Calculated properties

PBEsol ΔSCF on r2SCAN+rVV10 geometries predicts that a surface Hf atom (bonded to 6 O, and to Br of the adsorbate; 1.6 Å below the adsorbate-free surface's top heavy atom; one of 3 alike) beside reacted SiBr4 (split into Br3Si (on Hf and O) and Br (on Hf)) on monoclinic HfO2(-111) hydroxylated to 2.3 bridged and 2.3 terminal OH groups/nm² (surface coverage 0.76 nm⁻²) (remark: its lab check passed, but had no case like this; other products may be lower; less sure for a transition metal in a compound) has a Hf 4f7/2 binding energy shift relative to the substrate peak of 0.25 eV.
PBEsol ΔSCF on r2SCAN+rVV10 geometries gives a Hf atom (bonded to O and 7 C, and to 3 Ru of the surface) of intact adsorbed Hf(MeCp)2Me(OMe) on bare Ru(0001) (coverage 0.63 per nm²) (remark: not checked against measurements; partly dissociated, with a bond stretched by over 18%; at best metastable, as a reacted form is lower; less sure for a transition metal in a compound) a core-level Hf 4f7/2 binding-energy shift (relative to Hf bonded to O and 11 C in gaseous Hf(MeCp)2Me(OMe), after adding the adsorbate-free surface's work function) of -0.14 eV.
r2SCAN ΔSCF on r2SCAN+rVV10 geometries predicts that a Hf atom (in a molecule with no bond to the surface; bonded to 12 C) of intact adsorbed HfCp2Me2 on α-cristobalite SiO2(101) surface with 4.9 single silanol groups per nm² (surface coverage 0.61 nm⁻²) (remark: not checked against measurements; less sure for a transition metal in a compound) has a core-level Hf 4f7/2 binding-energy shift (relative to Hf bonded to 12 C in gaseous HfCp2Me2) of -0.22 eV, an initial-state part of the Hf 4f7/2 shift (relative to Hf bonded to 12 C in gaseous HfCp2Me2) of 0.33 eV and a final-state (screening) part of the Hf 4f7/2 shift (relative to Hf bonded to 12 C in gaseous HfCp2Me2) of -0.55 eV.
HSE06 ΔSCF on r2SCAN+rVV10 geometries gives a Hf atom (bonded to 4 Cl, and to Si of the surface) of intact adsorbed HfCl4 on (2×2) adatom and rest-atom reconstruction of bare Si(111) (surface coverage 0.65 nm⁻²) (remark: not checked against measurements; the real surface's full reconstruction is left out; partly dissociated, with a bond stretched by over 18%; at best metastable, as a reacted form is lower; less sure, as electrons probably drifted into a level that the hole pulls down; less sure for a transition metal in a compound) a Hf 4f7/2 XPS peak shift in binding energy, referenced to Hf with 4 bonded Cl neighbours in HfCl4 vapour of -2.55 eV.
HSE06 ΔSCF on r2SCAN+rVV10 geometries predicts that a Hf atom (bonded to 4 Cl, and to 3 O of the surface) of intact adsorbed HfCl4 on Al2O3(1-102) (α phase, hydroxylated, terminal OH: 4.1 nm⁻², bridging OH: 4.1 nm⁻²) (surface coverage 0.82 nm⁻²) (remark: not checked against measurements; a bond of the surface opens; less sure for a transition metal in a compound) has a Hf 4f7/2 XPS peak shift in binding energy, referenced to Hf with 4 bonded Cl neighbours in HfCl4 vapour of -2.20 eV.
HSE06 ΔSCF on r2SCAN+rVV10 geometries gives a Hf atom (bonded to 4 N, and to P of the surface) of intact adsorbed Hf(NMe2)4 on bare InP(110) surface (surface coverage 0.68 nm⁻²) (remark: not checked against measurements; less sure for a transition metal in a compound) a shift of the Hf 4f7/2 core-electron binding energy (CEBE) from that of Hf bonded to 4 N in an isolated Hf(NMe2)4 molecule of 0.56 eV.
r2SCAN ΔSCF on r2SCAN+rVV10 geometries predicts that a Hf atom (in C6H17HfN2O; bonded to 2 N and O, and to 3 O of the surface) of the adsorbed product of the step O-Hf(NEtMe)3* + H2O → O-Hf(NEtMe)2(OH)* + HNEtMe (earlier: Hf(NEtMe)4 binds at O-H and loses NEtMe as HNEtMe) on hydroxylated monoclinic ZrO2(001), with 7.5 bridging OH per nm² (coverage 0.93 per nm²) (remark: not checked against measurements; the product may have lower forms; less sure for a transition metal in a compound) has a hafnium 4f7/2 photoemission binding-energy shift ΔEb, referenced to Hf bound to 4 N in tetrakis(ethylmethylamino)hafnium gas of 0.55 eV, a Hf 4f7/2 ΔBE (initial state) relative to Hf bonded to 4 N in gaseous tetrakis(ethylmethylamino)hafnium of 1.31 eV and a final-state relaxation contribution to the Hf 4f7/2 XPS shift relative to Hf bonded to 4 N in the gas-phase Hf(NEtMe)4 molecule of -0.76 eV.
HSE06 ΔSCF on r2SCAN+rVV10 geometries predicts that a Hf atom (in Cl3Hf; bonded to 3 Cl, and to 2 S of the surface) of the adsorbed product of the step S-H* + HfCl4 → S-HfCl3* + HCl on Ge(100)-(2×1), with one SH and one H on each dimer, and every SH on the same side of the row (coverage 0.78 per nm²) (remark: not checked against measurements; the product may have lower forms; less sure, as electrons probably drifted into a level that the hole pulls down; less sure for a transition metal in a compound) has a Hf 4f7/2 XPS peak shift in binding energy, referenced to Hf with 4 bonded Cl neighbours in HfCl4 vapour of -2.52 eV.
HSE06 ΔSCF on r2SCAN+rVV10 geometries predicts that a Hf atom (bonded to 4 Cl, and to O and F of the surface) of intact adsorbed HfCl4 on ZnO(10-10) (wurtzite), fluorinated, 11.9 F per square nanometre (surface coverage 0.75 nm⁻²) (remark: not checked against measurements; the surface is metastable, as it has a lower form; at best metastable, as a reacted form is lower; a bond of the surface opens; less sure for a transition metal in a compound) has a Hf 4f7/2 XPS peak shift in binding energy, referenced to Hf with 4 bonded Cl neighbours in HfCl4 vapour of -0.05 eV.
RPBE ΔSCF on r2SCAN+rVV10 geometries gives a Hf atom (in C14H20HfO; bonded to O, H and 7 C, and to Mo of the surface) of reacted Hf(MeCp)2Me(OMe) (rearranged) on bare (110)-oriented molybdenum surface (surface coverage 0.65 nm⁻²) (remark: not checked against measurements; other products may be lower; less sure for a transition metal in a compound) a core-level Hf 4f7/2 binding-energy shift (relative to Hf bonded to O and 11 C in gaseous Hf(MeCp)2Me(OMe), after adding the adsorbate-free surface's work function) of -0.93 eV.
r2SCAN ΔSCF on r2SCAN+rVV10 geometries predicts that a Hf atom (in C4H12HfN2; bonded to 2 N, and to 3 O of the surface) of the adsorbed product of the step O-H* + O-Hf(NMe2)3* → (O)2Hf(NMe2)2* + HNMe2 (earlier: Hf(NMe2)4 binds at O-H and loses NMe2 as HNMe2) on a-Ta2O5 (4.7 OH/nm²) (surface coverage 0.79 nm⁻²) (remark: not checked against measurements; one small patch, and a learned potential made the glass; the surface is metastable, as it has a lower form; the product may have lower forms; less sure for a transition metal in a compound) has a shift of the Hf 4f7/2 core-electron binding energy (CEBE) from that of Hf bonded to 4 N in an isolated Hf(NMe2)4 molecule of 0.31 eV, an initial-state contribution to the Hf 4f7/2 core-level shift relative to Hf bonded to 4 N in gaseous Hf(NMe2)4 of 1.07 eV and a final-state (screening) contribution to the Hf 4f7/2 core-level shift relative to Hf bonded to 4 N in gaseous Hf(NMe2)4 of -0.76 eV.
r2SCAN ΔSCF on r2SCAN+rVV10 geometries gives a Hf atom (bonded to 3 N and 5 C) of intact adsorbed HfCp(NMe2)3 on bare Cu(100) (coverage 0.99 per nm²) (remark: not checked against measurements; less sure for a transition metal in a compound) a core-level Hf 4f7/2 binding-energy shift (relative to Hf bonded to 3 N and 5 C in gaseous HfCp(NMe2)3, after adding the adsorbate-free surface's work function) of 0.52 eV, an initial-state part of the Hf 4f7/2 shift (relative to Hf bonded to 3 N and 5 C in gaseous HfCp(NMe2)3, after adding the adsorbate-free surface's work function) of 2.77 eV and a final-state (screening) part of the Hf 4f7/2 shift (relative to Hf bonded to 3 N and 5 C in gaseous HfCp(NMe2)3, after adding the adsorbate-free surface's work function) of -2.25 eV.
r2SCAN ΔSCF on r2SCAN+rVV10 geometries gives a Hf atom (bonded to 4 N, and to O of the surface) of intact adsorbed Hf(NEtMe)4 on bare MgO(100) surface (surface coverage 0.71 nm⁻²) (remark: not checked against measurements; less sure for a transition metal in a compound) a hafnium 4f7/2 photoemission binding-energy shift ΔEb, referenced to Hf bound to 4 N in tetrakis(ethylmethylamino)hafnium gas of 0.01 eV, a Hf 4f7/2 ΔBE (initial state) relative to Hf bonded to 4 N in gaseous tetrakis(ethylmethylamino)hafnium of 0.82 eV and a final-state relaxation contribution to the Hf 4f7/2 XPS shift relative to Hf bonded to 4 N in the gas-phase Hf(NEtMe)4 molecule of -0.81 eV.